- an N vacancy with added H near the interface of SiO2 on the polar faces of GaN, 3.9 Å into the GaN from interface 1, the Ga face, (0001), of GaN against SiO2: DFT-HSE06 (remark: one site in one model; a metastable level; this method missed its lab check) E(+1/0) − E_V, with E_V of GaN 1.91 eV
- Si₂=S• centre in place of the Si₂=N• dangling bond near the interface of Si3N4 on the polar faces of GaN, 2.5 Å into the amorphous Si3N4 from interface 2, the N face, (000-1), of GaN against Si3N4: DFT-HSE06 (remark: one site in one model; one charge is only metastable; this method missed its lab check) E(0/-1) − E_V, with E_V of GaN 4.31 eV, E(0/-2) − E_V, with E_V of GaN 4.26 eV
- Se_N at an interfacial N dangling bond with three Ga back-bonds in Al2SiO5/GaN(0001), 1.2 Å into the GaN from interface 2, the N face, (000-1), of GaN against Al2SiO5: HISS (remark: one site in one model; a metastable level in HSE06; includes a wider rearrangement of the stack; the carrier is trapped on other atoms nearby; the same calculation in HSE06 missed its lab check) E(+1/0) − E_V, with E_V of GaN 1.35 eV
- an N vacancy with added H near the interface of Al2O3 on GaN(0001), 6.2 Å into the GaN from interface 2, the N face, (000-1), of GaN against Al2O3: TASK (remark: one site in one model; a metastable level in HSE06; the same calculation in HSE06 missed its lab check) E(+1/0) − E_V, with E_V of GaN 1.47 eV